Simulation summary

Q: What does MACE-MPA-0 (machine-learned potential) give for Li4Ag2ZnSi [R3m]?
A: The E_form is -0.2 eV/atom.

Task: estimate the EAM (force field) result for B2 NiAl (+0.75% biaxial strain in the (001) plane).
Answer: softest optical mode frequency at q = 0 (negative if unstable) 319.5 cm-1

Task: estimate the DFT (r2SCAN) result for RbWN₂F [No. 123].
Answer: average volume per atom 14 A^3/atom

Q: What does DFT (PBEsol) give for RbFe2O6 [Fd-3m]?
A: The average volume per atom is 12 A^3/atom.

Task: estimate the DFT (PBE) result for SnGeSi6 [P-42m] (+2.25% uniaxial strain along [110]).
Answer: average volume per atom 23 A^3/atom

Q: What does DFT (PBE) give for CoZr₃Ni₂Si₃ [No. 156] (-2% biaxial strain in the (0001) plane)?
A: The strain along the (0001) plane normal is 2.637 %.

Q: What does revPBE give for PdPt₂Te₃ [No. 36] (+2% biaxial strain in the (001) plane, other dimensions held)?
A: The DOS near E_F (about ±0.4 eV) is 0.587 states/eV per atom.

Q: What does DFT (PBE) give for Li₄MoFe₃P₄ [No. 38] (-2% biaxial strain in the (100) plane)?
A: The longest P–X distance (X = first-shell neighbor) is 2.820 Å and the strain along the (100) plane normal is 1.428 %.